Formula & Space group & Case & Functional & Remark & Result \\
\hline
CoCuAl2 & P4/mmm & - & DFT-PBEsol & - & bulk modulus 159 GPa \\
Sb2STe2 & P3m1 & biaxially strained by -2.4% in the (0001) plane & PET-MAD-S 1.6+D3(BJ) (machine-learned potential) & - & energy relative to the unstrained cell 8.174 meV/atom; mean in-plane stress, positive in tension -1.871 GPa \\
Bi2S3 (bismuth sulphide) & - & atomically thin sheet, biaxially strained in plane by +1% & DFT-PBEsol & - & electron effective mass 0.22 m_e \\
Sn3Se2Te & P-3m1 & biaxially strained by -0.75% in the (0001) plane & SevenNet-0 (machine-learned potential) & without LO-TO splitting & highest zone-center phonon 162 cm-1 \\